{"formula": "[MoO2(C2H2O3)(OH)(H2O)]- (solvent: water)", "case": "octahedral, singlet, ligand bound by 1 alcohol O and 1 carboxyl O; ligand, in any protonation state: glycolate", "xc": "B3LYP-D4/C-PCM with 12 explicit outer waters", "mean bond length from Mo to the ligand's alcohol O [Å]": 1.938, "mean bond length from Mo to the ligand's carboxyl O [Å]": 2.165, "mean bond length from Mo to oxo [Å]": 1.726, "mean bond length from Mo to hydroxide [Å]": 1.922, "mean bond length from Mo to water [Å]": 2.426, "number of hydrogen bonds donated to the outer waters": 3}
{"formula": "(2×2) phase of oxygen on Ru(0001) (0.25 monolayer, threefold hcp sites) after fluorine adsorption to a coverage of 7.9 atoms nm⁻²", "case": "surface area of 1.01 nm² per cell", "xc": "rev-vdW-DF2//r²SCAN+rVV10", "remark": "r2SCAN+rVV10 missed its lab check on level shifts", "work function [eV]": 7.29, "change in work function from the unmodified surface [eV]": 1.85}